{"compound": "amorphous indium gallium zinc oxide with an atomic ratio of In:Ga:Zn = 5:1:6", "system": "O atom (bonded to 3 In; to 4 In without the defect; 3.79 Å from the defect) at interstitial H (charge +1; as a hydroxyl; nearest metals In at 2.6 Å, In at 2.6 Å, Zn at 2.7 Å, Zn at 2.7 Å and In at 3.0 Å)", "method": "HSE06 on r2SCAN geometries", "remark": "such values missed their lab check; a learned potential made the glass", "¹⁷O quadrupolar coupling constant C_Q [MHz]": 4.53}
{"compound": "HfSiO4", "space_group": "I41/amd", "system": "Si on Hf's site next to a vacancy of O, charge -2, atom: Si with 3 O at 1.89 to 2.02 Å, part of the defect", "method": "PBEsol ΔSCF on r2SCAN geometries", "remark": "such values missed their lab check; the frozen core may make Si's shifts 10 to 20% too large", "Si 2p core-level shift relative to the perfect crystal [eV]": -1.44}